At the DFT (r2SCAN) level, an O atom (neighbours Ga at 1.86 Å (which has 4 O), Zn at 2.02 Å (4 O), In at 2.24 Å (5 O), In at 2.43 Å (6 O); 2.14 Å from the defect) at an O vacancy (charge +2; the missing O was bonded to 2 In and 1 Ga; nearest metals In at 2.0 Å, Ga at 2.1 Å, In at 2.7 Å, Zn at 3.1 Å and Ga at 3.1 Å) in amorphous indium gallium zinc oxide with an atomic ratio of In:Ga:Zn = 4:1:1 (remark: not checked against measurements; a learned potential made the glass; without the cell's charged background, about 0.2 eV higher per unit of positive charge; with the core hole its sign may differ) shows an initial-state O 1s binding-energy shift (relative to its element's mean in the defect-free film) of 0.71 eV and an initial-state O 1s binding-energy shift (relative to the same atom without the defect) of 0.83 eV. According to DFT (r2SCAN), a Zn atom (bonded to 3 O; to 4 O without the defect; 1.68 Å from the defect) at an O vacancy (charge 0; the missing O was bonded to 2 Ga and 1 Zn; nearest metals Ga at 1.6 Å, Zn at 1.7 Å, Ga at 2.2 Å, Ga at 2.6 Å and In at 3.3 Å) in amorphous indium gallium zinc oxide with an atomic ratio of In:Ga:Zn = 1:4:1 (remark: such values missed their lab check; a learned potential made the glass; the sign means little, as η is near 1) has a quadrupole coupling C_Q of ⁶⁷Zn of 17.6 MHz and a field-gradient asymmetry η of 0.93. At the rev-vdW-DF2//r2SCAN+rVV10 level, the reaction N2H4 → NHNH2* + H* (dissociative adsorption) on pristine GaAs(110) surface (lateral cell area of 1.35 nm²) (remark: r2SCAN+rVV10 missed its lab check on barriers) shows an activation barrier (from the adsorbed state) of 1.77 eV, a transition-state energy (relative to the separated reactants) of 0.54 eV and a reverse barrier of 0.88 eV. At the DD-r2SCAN level, a V_Be-V_Be pair in wurtzite BeO (minimum-energy configuration at every charge state) (remark: not checked against measurements) shows a lowest principal value of the elastic dipole (positive if it expands the crystal) (charge -2, Fermi level at the valence band top) of 4.7 eV, a middle principal value of the elastic dipole (positive if it expands the crystal) (charge -2, Fermi level at the valence band top) of 12.6 eV and a highest principal value of the elastic dipole (positive if it expands the crystal) (charge -2, Fermi level at the valence band top) of 14.2 eV. At the r2SCAN on HSE06 geometries level, a Cd_Ga-Mg_Ga pair in wurtzite GaN (P6_3mc, #186) (charge -1, spin 1/2, about Cs symmetry, nucleus: N with 3 Ga at 1.91 to 1.92 Å and 1 Mg at 2.05 Å, 3.11 Å from the atom with the most spin) (remark: in a test radical the isotropic part was over 25% off the all-electron value) shows an isotropic ¹⁴N hyperfine coupling a of 5.98 MHz and an axial ¹⁴N hyperfine coupling b (A∥ = a + 2b) of 3.37 MHz. At the DFT (r2SCAN) level, an O atom (bonded to 2 Ga and 1 Zn; 2.86 Å from the defect) at an O vacancy (charge +2; the missing O was bonded to 2 Ga and 1 Zn; nearest metals Zn at 2.2 Å, Ga at 2.9 Å, Ga at 3.4 Å, Ga at 3.4 Å and Zn at 3.4 Å) in amorphous Ga-Zn oxide (Ga:Zn = 2:1) (remark: such values missed their lab check; a learned potential made the glass; includes a lasting rearrangement of the glass; the sign means little, as η is near 1) shows a quadrupole coupling C_Q of ¹⁷O of 3.82 MHz and a field-gradient asymmetry η of 0.92. According to HSE06 (partly with r2SCAN force constants) + T-matrix and Boltzmann transport, a Si_i center in β-Ga2O3 (C2/m, #12) (charge state +4, free-carrier scattering neglected, defect concentration 1 × 10²⁰ cm⁻³, directionally averaged) (remark: the same calculation in r2SCAN missed its lab check on dopants that give free carriers; the defect's scattering is probably a little low; rough, as a distortion around the defect is nearly unstable) has a lattice thermal conductivity at 200 K of 10.9 W/(m K), a lattice thermal conductivity at 400 K of 6.86 W/(m K) and a lattice thermal conductivity at 600 K of 5.19 W/(m K). According to B2GP-PLYP-D3(BJ)//ωB97X-D3(BJ), gaseous MnCp(C2H4)(CO)2 (name: dicarbonyl(cyclopentadienyl)(ethylene)manganese) (remark: not checked against measurements; the double hybrid and the other functionals disagree; spin-contaminated) has an adiabatic electron affinity (the anion is in loosely held pieces) of -1.21 eV. According to DD-r2SCAN, a N_O-Si_La pair in hexagonal La2O3 (minimum-energy configuration at every charge state) (remark: not checked against measurements) has a transition level above valence band (+2/0) of 2.46 eV, a pressure coefficient of the transition level's height above the valence band (+2/0) of 2 meV/GPa and a pressure coefficient of the transition level's depth below the conduction band (+2/0) of 1 meV/GPa. At the CCSD(T)//ωB97X-D3(BJ) level, the gas-phase dissociative electron attachment e⁻ + ScEt3 → ScEt2 + C2H5⁻ (remark: not checked against measurements) shows a thermochemical threshold energy at 0 K of 3.29 eV. At the DD-PBE0 on HSE06 geometries level, a Ti_Mg-H_i pair in cubic MgO (Fm-3m, #225) (charge -1, spin 1, about C3v symmetry, nucleus: Ti with 1 H at 1.69 Å and 6 O at 2.23 to 2.25 Å, part of the defect and with the most spin) (remark: not checked against measurements) shows a quadrupole coupling eQVzz/h of ⁴⁷Ti of -7.10 MHz. According to transition-state theory on r2SCAN+rVV10, the reaction O-H* + Ge2H6 → O-GeH3* + GeH4 (first ligand exchange; GeH3 = germyl) on α-cristobalite SiO2(101) with 4.9 single silanols per nm² (1.63 nm² cell) (remark: this method missed its lab check on barriers) has a log10 of the rate of crossing the barrier in s⁻¹ (from the gas at 1 Torr, per free site, 100 °C) of -20.4, a log10 of the rate of crossing the barrier in s⁻¹ (from the gas at 1 Torr, per free site, 200 °C) of -15.9, a log10 of the rate of crossing the barrier in s⁻¹ (from the gas at 1 Torr, per free site, 300 °C) of -13.0, a log10 of the rate of crossing the barrier in s⁻¹ (from the gas at 1 Torr, per free site, 400 °C) of -10.9, a log10 of the rate constant of crossing the barrier in s⁻¹ (from the adsorbed state, 100 °C) of -13.9 and a log10 of the rate constant of crossing the barrier in s⁻¹ (from the adsorbed state, 200 °C) of -8.6.